We ran r²SCAN+rVV10 on zinc blende Zn0.67Mg0.33O doped with In on 8.33% of cation sites, charge-compensated by cation vacancies on 4.17% of cation sites (stress-free, one quasi-random Zn26Mg16In4O48 cell) (remark: not checked against measurements) and found that its energy above the wurtzite phase is 50.9 meV per formula unit.
When zinc blende Al0.75Sc0.25N with Ca on 4.17% of the cation sites and O on 4.17% of the anion sites (stress-free, one quasi-random Al34Sc12Ca2N46O2 cell) is calculated with r2SCAN (remark: not checked against measurements), the energy above the wurtzite phase is 115.8 meV per formula unit.
We ran r²SCAN+rVV10 on Ca-Sn codoped zincblende AlN with 4.17% and 4.17% of the cations replaced, respectively (stress-free, one quasi-random Al44Ca2Sn2N48 cell) (remark: not checked against measurements) and found that its energy above the wurtzite phase is 61.0 meV per formula unit.
When zinc blende Al0.67Sc0.33N with Ca on 8.33% of the cation sites and Si on 8.33% of the cation sites (stress-free, one quasi-random Al24Sc16Si4Ca4N48 cell) is calculated with r2SCAN (remark: not checked against measurements), the energy above the wurtzite phase is 87.3 meV per formula unit.
We ran HSE06 on r²SCAN+rVV10 geometries on rock salt AlN with Mg on 25% of the cation sites and Zr on 25% of the cation sites (stress-free, one quasi-random Al24Mg12Zr12N48 cell) (remark: the same calculation in r2SCAN+rVV10 missed its lab check) and found that its energy above the wurtzite phase is 127.5 meV per formula unit.
When (Na, Al) co-doped layered hexagonal ZnO with 4.17% Na and 4.17% Al on the cation sites, layers held flat (stress-free, one quasi-random Zn44Na2Al2O48 cell) is calculated with r²SCAN+rVV10 (remark: not checked against measurements), the energy above the wurtzite phase is 95.5 meV per formula unit.
We ran PBEsol on ZnS, layered hexagonal, buckling suppressed by constraint, Mg dopant on 8.33% of cation sites (stress-free, one quasi-random Zn44Mg4S48 cell) (remark: not checked against measurements) and found that its energy above the wurtzite phase is 312.8 meV per formula unit.
We ran PBEsol on zincblende ZnS with 33.3% Mg cation substitution (stress-free, one quasi-random Zn32Mg16S48 cell) (remark: not checked against measurements) and found that its energy above the wurtzite phase is 0.7 meV per formula unit.
We ran LDA on layered hexagonal ZnO with Sn donors on 2.08% of the cation sublattice and compensating metal-site vacancies on 2.08% of it, flat layers imposed (stress-free, one quasi-random Zn46SnO48 cell) (remark: not checked against measurements) and found that its energy above the wurtzite phase is 92.1 meV per formula unit.
We ran r2SCAN on (Zn, O)-codoped zb-AlN (Zn on 4.17% of cation sites, O on 4.17% of anion sites) (stress-free, one quasi-random Al46Zn2N46O2 cell) (remark: not checked against measurements) and found that its energy above the wurtzite phase is 44.1 meV per formula unit.
When Y-substituted ZnO in the rocksalt structure (cation-site occupancy: 8.33% Y, 4.17% compensating vacancies) (stress-free, one quasi-random Zn42Y4O48 cell) is calculated with r²SCAN+rVV10 (remark: this method missed its lab check), the energy above the wurtzite phase is 80.8 meV per formula unit.
We ran LDA on layered hexagonal (held flat) AlN with B on 4.17% of the cation sites and Y on 4.17% of the cation sites (stress-free, one quasi-random Al44B2Y2N48 cell) (remark: not checked against measurements) and found that its energy above the wurtzite phase is 226.1 meV per formula unit.